barium zincate [I-42d, tetragonal] by r2SCAN -> static dielectric constant 17.4
dolomite-type barium titanium borate by r2SCAN+rVV10 -> static dielectric constant 16.3 [expt.: static permittivity 11.5 (ceramic, microwave frequency)]
CsSbO2 [C2/c] by HSE06 -> static dielectric constant 9.5
HfBr2Cl2 [P2/c, monoclinic] by r2SCAN+rVV10 -> static dielectric constant 5.5
NaYGeO4 [Pnma, orthorhombic] by r2SCAN -> static dielectric constant 8.4
Li2Pb2Te3 [R-3m] by r2SCAN -> static dielectric constant 109.0
SiTeO4 [Pnma] by HSE06 -> static dielectric constant 7.6
cesium strontium iodide [Cmcm, orthorhombic] by r2SCAN+rVV10 -> static dielectric constant 5.9
Cs3Pb2F7 [Pnma] by r2SCAN -> static dielectric constant 11.8
sulvanite-type copper vanadium telluride [P-43m, cubic] by r2SCAN -> static dielectric constant 10.9
tetragonal bismuth oxychloride by r2SCAN+D4 -> static dielectric constant 45.1
half-Heusler ZrPtSn by r2SCAN -> static dielectric constant 19.7